hcp Ca by DFT (r2SCAN) (remark: not checked against measurements) → share of the projected density of states at the Fermi level (Ca s orbitals) 13 %, share of the projected density of states at the Fermi level (Ca p orbitals) 47 %, share of the projected density of states at the Fermi level (Ca d orbitals) 40 %
hydroxylated (-111) surface of monoclinic HfO2 with 2.3 terminal and 2.3 bridging OH groups per nm², surface O atom (bonded to 3 Hf, and to Hf of the adsorbate; 1.2 Å below the adsorbate-free surface's top heavy atom) beside the adsorbed product of the step (O)2Hf(NMe2)2* + H2O → (O)2Hf(NMe2)(OH)* + HNMe2 (earlier: Hf(NMe2)4 binds at O-H and loses NMe2 as HNMe2, then the grafted group loses NMe2 as HNMe2 to another O-H), surface coverage 0.76 nm⁻² by r2SCAN+rVV10 (remark: the product may have lower forms) → shortest bond length O-Hf 2.11 Å, longest bond length O-Hf 2.37 Å, bond length O-Hf (to the adsorbate) 2.38 Å
thermal ABC-type ALD of NiSi2 (A = Ni(PF3)4, B = Si2Cl6, C = H2) on Si-terminated NiSi2(111), doses: 10 Pa for 2 s then 100 Pa for 10 s then 100 Pa for 10 s, with 5 s purges by a mean-field microkinetic model on RPBE//rev-vdW-DF2 (worse than guessing on published processes) (remark: this model missed its lab check; no growth of NiSi2; that may be false, as this functional puts deposition too far uphill) → net Ni growth per cycle (100 °C) 0.00 atoms/nm², net Si growth per cycle (100 °C) 0.00 atoms/nm², net Ni growth per cycle (200 °C) 0.00 atoms/nm², net Si growth per cycle (200 °C) 0.00 atoms/nm², net Ni growth per cycle (300 °C) 0.00 atoms/nm², net Si growth per cycle (300 °C) 0.00 atoms/nm²
aqueous Zr–N bond cleavage by H2O2 (O–O bond intact) in the ZrF3-NHZr(OH)3 cluster model of an oxidized zirconium nitride surface, 3 additional explicit H₂O, etchant at 1 mol L⁻¹, path starting with binding of the new group at the metal center by ωB97M-V/SMD//B3LYP-D4 (remark: this method missed its lab check; in ωB97M-V/SMD it lies below a neighboring minimum, so is no barrier from that side; includes the metal's uptake of water; the metal may hold too few waters; forms with a further bridge, which can be much lower, were left out) → Gibbs energy of the second transition state relative to the separated reactants (H transfer, 25 °C) -159.1 kJ/mol